Formula; Space group; Case; Functional; Computed band gap [eV]; lab value
Ba2 Ca1 Se4 Sr1; No. 10; -; DSH; 3.45; -
Ge2 Zr1; No. 11; -; HISS; 0.00; Ge2 Zr1 (oC12 (ZrSi2), Cmcm): band gap 0 eV (a metal, no gap)
SrCaNI; R-3m; (11-20) surface, 3.9 Å film; r2SCAN; 1.55; -
(010)-oriented Pt1 Sr2 Zn1 surface; No. 11; 6.6 Å thick film; r2SCAN; 0.00; -
(010)-oriented Br4 I2 Rb2 Ti1 surface; No. 12; 15.0 Å thick film; r2SCAN; 1.48; -
Hf6 P1 Si2; No. 189; -; HSE06; 0.00; -
Au1 Co2 Hf2; No. 127; -; HSE03; 0.00; -
(10-10)-oriented Ag1 Al3 Ge2 Sc3 surface; No. 189; 11.7 Å thick film; HSE06; 0.00; -